Relaxed structures from a DFT study of the reaction CBr4(g) → CBr3* + Br* (dissociative adsorption; CBr3 goes to the Al adatom and Br to the N rest atom) at an adatom and the nearest rest atom (bare Al and bare N) on clean AlN(000-1)-2×2 with Al adatoms

They can include metastable forms and reference structures, such as a clean host or a free molecule. Learned potentials proposed many of the starting structures, and made any amorphous part.

A slab (Al51Br4CH18N51), relaxed in r2SCAN+rVV10 with the first 45 atoms held:
125
Lattice="10.7519 0 0 -5.3759 9.3114 0 0 0 30" pbc="T T F"
H 0.842 0.057 6
H 2.317 0.795 6
H 7.594 2.252 6
H 6.218 3.161 6
H 7.692 3.899 6
H 2.218 5.356 6
H 0.842 6.265 6
H 2.317 7.003 6
H -3.158 8.459 6
N 1.792 0 6.337
N 7.168 3.104 6.337
N 1.792 6.208 6.337
H 7.168 0 6.707
H -0.896 1.552 6.707
H 4.48 1.552 6.707
H 1.792 3.104 6.707
H -0.896 4.656 6.707
H 4.48 4.656 6.707
H -3.584 6.208 6.707
H -0.896 7.76 6.707
H 4.48 7.76 6.707
Al 1.792 0 8.287
Al 7.168 0 8.287
Al -0.896 1.552 8.287
Al 4.48 1.552 8.287
Al 1.792 3.104 8.287
Al 7.168 3.104 8.287
Al -0.896 4.656 8.287
Al 4.48 4.656 8.287
Al -3.584 6.208 8.287
Al 1.792 6.208 8.287
Al -0.896 7.76 8.287
Al 4.48 7.76 8.287
N 3.584 0 8.875
N 8.96 0 8.875
N 0.896 1.552 8.875
N 6.272 1.552 8.875
N -1.792 3.104 8.875
N 3.584 3.104 8.875
N 0.896 4.656 8.875
N 6.272 4.656 8.875
N -1.792 6.208 8.875
N 3.584 6.208 8.875
N -4.48 7.76 8.875
N 0.896 7.76 8.875
Al 3.58 3.11 10.75
Al 8.962 -0.001 10.759
Al 0.897 1.551 10.751
Al 6.279 1.553 10.757
Al -1.792 3.104 10.769
Al 0.897 4.659 10.772
Al 6.272 4.654 10.751
Al -1.793 6.205 10.759
Al 3.581 6.208 10.772
Al -4.48 7.759 10.769
Al 0.898 7.756 10.751
Al -1.797 9.306 10.757
N 4.481 1.551 11.333
N 1.789 0.011 11.385
N -0.881 1.553 11.381
N 1.789 3.091 11.384
N 7.16 3.112 11.385
N -0.896 4.654 11.364
N 4.493 4.652 11.384
N 1.785 6.22 11.388
N 7.16 6.195 11.381
N -0.885 7.764 11.38
N 4.481 7.759 11.364
N 1.783 9.304 11.381
Al 4.476 1.559 13.179
Al -0.889 4.655 13.246
Al 4.477 7.753 13.245
Al 1.773 0.02 13.268
Al -0.882 1.55 13.268
Al 1.776 3.087 13.272
Al 7.16 3.131 13.268
Al 4.503 4.661 13.272
Al 1.788 6.215 13.283
Al 7.162 6.194 13.269
Al -0.869 7.756 13.263
Al 1.781 9.286 13.264
N 3.594 0.021 13.815
N 8.948 0.009 13.815
N 6.249 1.553 13.815
N 3.595 3.085 13.825
N 8.95 3.092 13.818
N 0.907 4.649 13.82
N -1.794 6.222 13.816
N 3.584 6.194 13.82
N -4.465 7.762 13.818
N 0.893 1.549 14.025
N 6.276 4.657 14.025
N 0.893 7.763 14.02
Al 3.593 0.019 15.639
Al 6.25 1.554 15.639
Al 3.567 3.134 15.665
Al -1.732 3.198 15.676
Al 0.828 4.658 15.7
Al -1.734 6.11 15.674
Al 3.616 6.268 15.7
Al 6.16 7.755 15.676
Al 3.64 9.212 15.674
Al 0.898 1.579 16.031
Al 6.247 4.667 16.032
Al 0.919 7.719 16.026
N 4.473 1.563 16.237
N -0.885 4.655 16.212
N 4.475 7.749 16.213
N 7.223 0.116 16.428
N 9.729 1.549 16.438
N 7.226 2.988 16.433
N 1.862 3.213 16.444
N 4.351 4.65 16.444
N 1.858 6.093 16.417
N -3.518 6.316 16.439
N -1.024 7.77 16.429
N -3.513 9.204 16.433
Al 8.076 1.548 17.278
Al -2.691 7.747 17.279
Al 2.673 4.682 17.474
Br 4.454 1.597 18.163
C 2.51 4.964 19.445
Br 0.572 5.055 19.797
Br 3.306 6.734 19.791
Br 3.301 3.686 20.697
